Crystal; Space group; System; Functional; Remark; Result
underdense amorphous InGaZnO4 of density 4.75 g/cm³; -; "O atom (bonded to 1 In and 3 Zn; 3.71 Å from the defect) at interstitial H (charge +1; as a hydroxyl; nearest metals In at 2.6 Å, In at 2.6 Å, Zn at 2.8 Å, In at 2.8 Å and Zn at 3.0 Å)"; LAK on r2SCAN geometries; "such values missed their lab check; a learned potential made the glass"; electric quadrupole coupling constant C_Q of the O-17 nucleus 2.79 MHz
hydroxyl-covered (0001) face of alpha-Al2O3 bearing 15.3 bridged OH groups per square nanometre; -; "C atom (in a molecule with no bond to the surface; bonded to 3 F and C; one of 2 alike) of intact adsorbed hexafluoroacetylacetone (enol), surface coverage 0.73 nm⁻²"; PBEsol ΔSCF on r2SCAN+rVV10 geometries; "its lab check passed, but had no case like this; at best metastable, as a reacted form is lower; less sure, as electrons probably drifted into a level that the hole pulls down"; C 1s core-level binding energy (CLBE, from the surface's pre-adsorption vacuum level, aligned to one measured peak) 297.41 eV
O-vacancy defect near the interface of an amorphous Al2O3 film on amorphous In3GaZn2O8; -; layer: amorphous In3GaZn2O8, distance from interface 2: 2.8 Å, bonded atoms: 1 Ga + 1 In + 1 Zn; HSE06 hybrid DFT; "one site in one model; this method missed its lab check"; Fermi-contact term A_iso for In-115, atom of highest spin density, q = +1 2803.5 MHz
gas-phase reaction AlF3(SMe2) → AlF3 + Me2S; -; -; CCSD(T)//PBE0-D3(BJ); -; bond-breaking enthalpy at 298 K 120.1 kJ mol⁻¹
aluminum; Fm-3m, cubic; Si-F complex (substitutional Si and off-center substitutional F on two Al sites), cell with 108 lattice sites, actual separation 4.48 Å, nominal site separation 4.88 Å, 1 bridging host atom, F 3-fold coordinated to Al; r2SCAN meta-GGA; -; "d_min(F-Al) 1.93 Å; off-center displacement of F 1.56 Å"
rhodium; Fm-3m, cubic; N interstitial migration, in 1 bar NH3 + 1 bar H2, dilute limit assumed, compound phases excluded; RPBE + harmonic transition-state theory on rescaled r2SCAN geometries and vibrations; the same calculation in r2SCAN missed its lab check on diffusivities; "log10 P (permeability in atoms/m/s, T = 100 °C) -25.0; log10 P (permeability in atoms/m/s, T = 400 °C) -3.2; log10 P (permeability in atoms/m/s, T = 800 °C) 7.1"
the gas-phase reaction ReCp(CO)2(NCMe) → ReCp(CO)(NCMe) + CO; -; NCMe: acetonitrile; a collision-limit estimate on CCSD(T)//PBE0-D3(BJ); "not checked against measurements; a ground state's spin is unsure"; "log10(k∞,max/s⁻¹) at 200 °C -11.3; log10(k∞,max/s⁻¹) at 300 °C -6.2; log10(k∞,max/s⁻¹) at 400 °C -2.6"
HCl attack on a Ga(OH)2(H2O)-PH2 cluster representing GaP with Ga–P bond rupture in aqueous medium; -; extra explicit H2O: 3, etchant: 1 mol/L, preassociated, pathway: metal binds incoming ligand first; ωB97M-V/C-PCM//B3LYP-D4; "this method missed its lab check; the vibrations don't confirm a saddle; includes the metal's uptake of water; the metal may hold too few waters"; relative Gibbs energy of TS1 (Ga-Cl formation, 25 °C, separated reactants taken as zero) -28.6 kJ mol⁻¹
gaseous Si(tBu)Cl3; -; name: (tert-butyl)trichlorosilane; r2SCAN-D4//ωB97X-D3(BJ); not checked against measurements; "vertical IE 9.93 eV; IP_ad 9.11 eV; VDE of the anion 2.32 eV"
Be-Hf co-doped wurtzite AlN with 4.17% Be and 4.17% Hf on the cation sites; -; stress-free, one Al44Be2Hf2N48 SQS, homogeneous ferroelectric reversal along the path through the layered-hexagonal nonpolar reference; r2SCAN+rVV10; -; "volume per cation at the transition state 19.73 Å^3; lattice parameter ratio c/a of the transition-state structure 1.290; computed band gap (at the transition state) 3.48 eV"
gas-phase DEA reaction C5F12 + e⁻ → CF3CFCF2CF2CF3 + F⁻; -; parent molecule: perfluoropentane; PBE0-D3(BJ)//ωB97X-D3(BJ); not checked against measurements; 0 K thermochemical threshold energy 1.48 eV
cubic rocksalt (B1) Al0.67Sc0.33N with magnesium and hafnium substituting 8.33% and 8.33% of the cations, respectively; -; zero pressure, one Al24Sc16Hf4Mg4N48 SQS; DFT-LDA; not checked against measurements; a-axis lattice constant 4.244 Å
bixbyite In2O3; Ia-3; interstitial Au, in the growth that favours it most, with chemical potentials relative to the elements of 0 eV for Au; r2SCAN with HSE06 band edges + a hydrogenic model with r2SCAN's band mass; "a lower state may be missing; not checked against measurements"; E_f(q = 0, E_F = E_VBM) 4.49 eV
surface decomposition of SiCl2CH3* to SiClCH3* + Cl* on the Si termination of TiSi2(111) in the C54 phase; -; -; RPBE//rev-vdW-DF2; -; activation barrier relative to the adsorbed reactant 0.06 eV
dissociative ionization of gaseous FeI2(CO) by electron impact to give FeI2 + CO⁺ + 2 e⁻; -; -; r2SCAN-D4//ωB97X-D3(BJ); not checked against measurements; 0 K thermochemical threshold energy 14.71 eV
gaseous TaH4; -; name: tantalum tetrahydride; ωB97X-D3(BJ); -; "central atom–ligand distance d(Ta–H) 1.774 Å; smallest H–Ta–H valence angle 106 degrees; largest hydrogen–tantalum–hydrogen bond angle 111 degrees"